First-principles data

Task: estimate the DFT (r2SCAN) result for Hf₂WMn₃ (R3̄m, No. 166).
Answer: free-carrier plasma energy without interband screening 3.66 eV, smallest eigenvalue of the unscreened plasma frequency tensor 3.26 eV, lowest plasmon energy 9.85 eV, α_s (opaque sample) 42 %, VLT (10 nm film) 14 % and width of the hyperbolic region 0.00 eV

Task: estimate the DFT (r2SCAN) result for YBi₂O₄I (P4/mmm, No. 123).
Answer: splitting of the top two valence bands 0.20 eV

Task: estimate the DFT (r2SCAN) result for Hf₃Mo₂Ag (P4/mmm, No. 123).
Answer: Drude plasma frequency 4.49 eV, RMS Fermi velocity 4.18 ×10⁵ m/s, ρλ 11.0 ×10⁻¹⁶ Ω m², min. plasma freq. 3.68 eV, ħω_p (max) 4.85 eV and ρλ product along the best axis 9.37 ×10⁻¹⁶ Ω m²

Q: What does r2SCAN+rVV10 give for Ba2MnHfSe5 (Cmc21)?
A: The E_form is -1.8 eV per atom.

Task: estimate the r2SCAN shifted to the HSE06 gap result for GdAgW₂O₈ (C2/m, No. 12).
Answer: long-wavelength limit of the optical refractive index n_∞ 2.14, optical dielectric constant 4.59, index of refraction n for 589 nm light 2.20, double refraction at long wavelengths 0.044, birefringence at a wavelength of 589 nm 0.052 and Abbe number (ν_d) 29

Q: What does r2SCAN+U shifted to the HSE06 gap give for CsMn(NO₂)₃ (R3, No. 146)?
A: The long-wavelength limit of the optical refractive index n_∞ is 1.72, the optical dielectric constant is 2.96, the index of refraction n for 589 nm light is 1.75, the double refraction at long wavelengths is 0.039, the birefringence at a wavelength of 589 nm is 0.041 and the Abbe number (ν_d) is 30.

Q: What does DFT (r2SCAN) give for LaRu₂Zn₂C (P4/mmm, No. 123)?
A: The EFG tensor eigenvalue V_zz for La is -14.4 ×10²¹ V/m², the η_Q(La) is 0.00, the La quadrupolar coupling constant C_Q (absolute value) is 71.7 MHz, the highest NQR transition frequency for La is 15.4 MHz, the EFG tensor eigenvalue V_zz for Ru is 8.80 ×10²¹ V/m² and the η_Q(Ru) is 0.43.

Q: What does DFT (r2SCAN) give for Ta2Pd (P4/nmm)?
A: The calculated bandgap energy is 0.0 eV.

Task: estimate the DFT (r2SCAN) result for Bi₂TeO₆ (P2₁/c, No. 14).
Answer: Bi 6s orbital occupancy per atom 1.8, occupied Bi 6s band centre relative to the VBM -7.74 eV, Bi 6p orbital occupancy per atom 1.3, occupied Bi 6p band centre relative to the VBM -3.02 eV, Te 5s orbital occupancy per atom 0.7 and occupied Te 5s band centre relative to the VBM -9.08 eV

Q: What does r2SCAN with spin–orbit coupling give for KTlSb₂O₄ (C2, No. 5)?
A: The electronic band gap at the r2SCAN+SOC level is 2.09 eV.

Task: estimate the DFT (r2SCAN) result for K₂PtPu₃O₁₂ (P1, No. 1).
Answer: electron effective mass m* 5.60 m_e

Task: estimate the r2SCAN+U result for HfMoO₄ (I4₁/amd, No. 141).
Answer: depth of the other spin channel's band edge below the valence band maximum 0.42 eV and spin splitting between the conduction band edges 0.48 eV